First-principles data

* cubic ordered HgTe0.75Se0.25 (P-43m, #215), -0.8% uniaxial strain along [110]: DFT-LDA density 8.160 g/cm3, average nearest-neighbor distance ⟨d_NN⟩ 2.711 Å, shortest Se nearest-neighbour distance 2.667 Å, maximum distance from Se to its first-shell neighbors 2.671 Å, average strain perpendicular to the loading direction 0.302 %